DFT results

Formula & Space group & System & Theory & Midgap formation energy [eV] \\
\hline
Cd3Se2S & Cc & substitutional nitrogen impurity at the sulfur site (N_S), in the growth regime where the defect forms most readily & r2SCAN+rVV10 with HSE06 band edges & 2.89 \\